Simulation summary

We ran r2SCAN on the exchange of a host Al atom with a neighboring Al vacancy in ZrAl3 (space group I4/mmm) (Strukturbericht D0_23, migration path starting at Al on 4d and ending at Al on 4e, path vector -0.5a + 0b + 0.12c, length 2.93 Å) (remark: not checked against measurements) and found that its migration barrier is 1.18 eV and its reverse migration barrier is 0.63 eV.